Simulation summary

## gaseous GaMe2(NCO), name: (isocyanato)dimethylgallium
ωB97M-V without VV10//ωB97X-D3(BJ) results
μ_tot: 3.95 D

## gaseous SiCl4(NH2Me)
PBE0-D3(BJ) results
molecular dipole: 6.25 D
HOMO eigenvalue: -8.17 eV
calculated ε_LUMO − ε_HOMO: 7.32 eV
zero point energy: 199.7 kJ mol⁻¹
S°(298 K): 416 J/(mol K)
harmonic frequency of the strongest IR band: 494 cm⁻¹

## two-atom system of uncharged Mo and Tc in free space, positive sign corresponds to δ+ on Tc, lowest electronic state obtained
scalar-relativistic r2SCAN results
permanent dipole moment (PDM) at R = 0.7 Å: -1.13 D
permanent dipole moment (PDM) at R = 0.8 Å: -0.70 D
permanent dipole moment (PDM) at R = 0.9 Å: -0.73 D
permanent dipole moment (PDM) at R = 1 Å: -0.76 D
permanent dipole moment (PDM) at R = 1.1 Å: -0.76 D
permanent dipole moment (PDM) at R = 1.2 Å: -0.68 D

## gaseous HfCp2H2
PBE0-D3(BJ) results
molecular dipole: 2.24 D
HOMO eigenvalue: -7.05 eV
calculated ε_LUMO − ε_HOMO: 5.65 eV
zero point energy: 477.1 kJ mol⁻¹
S°(298 K): 424 J/(mol K)
harmonic frequency of the strongest IR band: 822 cm⁻¹